{"compound": "baddeleyite (ZrO2)", "system": "hafnium substituting for zirconium paired with the oxygen self-interstitial (Hf_{Zr}–O_{i}), charge -2", "method": "r2SCAN", "Bader charge on a single Zr atom at 2.3 Å from the defect centre [e]": 2.63, "Bader charge on a single O atom at 2.9 Å from the defect centre [e]": -1.29, "Bader charge on a single O atom at 3.1 Å from the defect centre [e]": -1.27, "Bader charge on a single O atom at 3.2 Å from the defect centre [e]": -1.36, "Bader charge on a single O atom at 3.3 Å from the defect centre [e]": -1.35, "Bader charge on a single O atom at 3.5 Å from the defect centre [e]": -1.36}